crystal & space group & system & method & remark & result \\
\hline
zinc blende aluminium arsenide & F$\bar{4}$3m & In$_{\mathrm{i}}$, ground-state configuration along the migration path & PBEsol & a rival form or path lies close; not checked against measurements & ΔV$_{rel}$ (q = +3, E$_{F}$ = E$_{V}$) 25.7 Å³; relaxation volume at charge +3, Fermi level at the bottom of the conduction band 14.5 Å³ \\
Ge(100)-(2×1):H with one H per dimer atom & - & etch step (*Ge)2(*GeH)GeH + Br(g) → (*Ge)2(*GeH)Ge• + HBr(g) (Br• taking H), cell area 1.28 nm² & RPBE//r²SCAN+rVV10 & r2SCAN+rVV10 missed its lab check on barriers; no saddle was found; semilocal DFT tends to lower or remove radicals' barriers; the barrier from the intact adsorbed state is unknown; the path is probably at a poor site & overall activation energy (maximum energy rise from any state to any later state, desorption included) 0.00 eV \\
hydroxylated wurtzite ZnO(0001), with 5.6 bridging OH per nm² & - & reaction OH* + EtOH → OEt* + H2O (surface group's replacement), 1.08 nm² cell & rev-vdW-DF2//r²SCAN+rVV10 & not checked against measurements; the polar slab has an unscreened field; the product isn't quite the equation's & reaction energy ΔE, separated reactants → separated products -0.11 eV; reaction energy to the adsorbed product state, referenced to the separated reactants, before desorption -1.10 eV; desorption energy of the volatile product 0.99 eV \\
the gas-phase ligand exchange TaF5 + GeH4 → TaHF4 + GeH3F & - & - & ωB97X-D3(BJ) & - & length of the newly formed Ta–H bond in the first product 1.75 Å; Mayer bond order of the first product's new tantalum–hydrogen bond 0.98; Hirshfeld charge q(Ta) in the first product 0.94 e; length of the new germanium–fluorine bond in the second reaction product 1.75 Å; Mayer bond index for the Ge-F bond formed in the second product 0.92; Hirshfeld (stockholder) charge on the second product's Ge atom 0.41 e \\
Ir(hfac)(CO)$_{2}$* → Ir(CF$_{3}$C(O)CC(CF$_{3}$)O)(CO)$_{2}$* + H* on Ir(111) at 11.2 Al per nm² precoverage & - & 1.61 nm² cell, hfac: hexafluoroacetylacetonate & RPBE//rev-vdW-DF2 & the surface itself rearranges; the layer rearranges into a higher form than its reference, and a lower one may exist; the search may have missed a lower arrangement of the layer; only an estimate, as no saddle converged; it binds differently on the clean surface; further bonds break past the saddle & transition-state destabilisation relative to the clean surface, both energies referenced to the gas (positive = less stable) -1.92 eV \\
OH-terminated α-cristobalite SiO$_{2}$(101) bearing 4.9 single Si–OH groups per square nanometer & - & Zr atom (in C6H17N3Zr; bonded to 3 N, and to 2 O of the surface) of the adsorbed product of the step O-Zr(NMe2)3* + H → O-Zr(NMe2)2(NMeCH2)* + H2 (earlier: Zr(NMe2)4 binds at O-H and loses NMe2 as HNMe2), areal coverage of 0.61 per square nanometer & r²SCAN ΔSCF on r²SCAN+rVV10 geometries & its lab check passed, but had no case like this; its calibration, in a metal, may not carry over; the product may have lower forms; less sure for a transition metal in a compound & Zr 3d5/2 binding energy (referenced to the vacuum level of the adsorbate-free surface, calibrated to one measured line) 185.69 eV \\
ferroelectric Pca2_1 ZrO$_{2}$(111) film sandwiched between Ru(0001) electrodes under short-circuit conditions & - & 6 cation planes thick, hcp Ru strained to fit the film, abrupt single-domain model, polarization counted from cubic fluorite, with 1/2 O removed and 1/2 F added for each outermost cation at its top interface & PBEsol with a finer k-mesh on r²SCAN+rVV10 geometries & not checked against measurements & E$_{up}$ − E$_{down}$ per unit area -0.14 J m⁻² \\
gallium zinc oxide (amorphous, 5 Ga per 1 Zn) & - & Zn atom (bonded to 5 O at 1.97 to 2.23 Å), quenched sample no. 3, free of defects & r²SCAN with semicore states & such values missed their lab check; a learned potential made the glass & electric quadrupole interaction constant C_Q(⁶⁷Zn) -11.9 MHz \\
amorphous InGaZnO_x (In/Ga/Zn molar ratio 1/4/1) & - & Ga atom (neighbours O at 1.81, 1.86, 1.86 and 1.88 Å; nearest metal Ga at 3.00 Å; 4.4 Å from the defect) at an O vacancy (charge +1; the missing O was bonded to 2 Ga and 1 Zn; nearest metals Ga at 1.7 Å, Ga at 2.5 Å, Zn at 2.6 Å, Ga at 2.9 Å and Ga at 3.5 Å) & r2SCAN & not checked against measurements; a learned potential made the glass; it may ionize in a larger cell; this method's Ga and In couplings were 30 to 70% too small in two measured radicals; the isotropic part lacks core polarization; this form is never the stable one in HSE06 & A$_{iso}$(⁶⁹Ga) 199 MHz; ⁶⁹Ga principal hyperfine coupling (smallest in magnitude) 194 MHz; ⁶⁹Ga hyperfine principal value (intermediate in magnitude) 194 MHz; largest-magnitude principal component of the gallium-69 hyperfine interaction 208 MHz \\
reaction cyclo[CH(O)CHCHCHCH]* → (Cp)* + O* on Rh(111) precovered with 9.9 O per nm² & - & supercell area of 1.01 nm² & rev-vdW-DF2 & not checked against measurements; the layer rearranges into a higher form than its reference, and a lower one may exist; the search may have missed a lower arrangement of the layer & reaction energy with each species adsorbed separately -0.44 eV \\
indium zinc oxide (amorphous, 1 In per 3 Zn) & - & O atom (bonded to 4 Zn; 3.93 Å from the defect) at interstitial H (charge +1; as a hydroxyl; nearest metals Zn at 2.4 Å, Zn at 2.5 Å, Zn at 2.7 Å, In at 2.8 Å and Zn at 3.0 Å) & HSE06 on r²SCAN geometries & such values missed their lab check; a learned potential made the glass; the sign means little, as η is near 1 & ¹⁷O quadrupole coupling C_Q (eQV_zz/h) -2.13 MHz \\
SnS-type monolayer SnS & - & at -2% strain along the armchair axis with the other axis held, in a form that is relaxed from a start with the two planes slid opposite ways, and the metals close together between the chalcogens, on the polar form's lattice & PBEsol & not checked against measurements; it has no polar well & total energy minus that of the polar form 485.91 meV per 4-atom cell \\